Simulation summary

Compound  Space group  Theory  Result
triclinic CsC₄O₃N₂H₄I  No. 2  r2SCAN meta-GGA  distance to the next valence band 0.05 eV
triclinic C₁₈H₁₀F₈  No. 2  r2SCAN+rVV10 shifted to the HSE06 gap  refractive index at 589 nm (at 44° from a) 1.50; refractive index at 589 nm (at 16° from b) 1.81; refractive index at 589 nm (at 47° from a) 3.00
C10H9BrO3  P21  r2SCAN+rVV10  mean Bader charge (C) 0.29 e; mean Bader charge (H) 0.08 e; mean Bader charge (O) -1.16 e; mean Bader charge (Br) -0.06 e
tetragonal Mg₂Pt₈Sb  No. 123  r2SCAN meta-GGA  states at the Fermi level 0.72 per eV per atom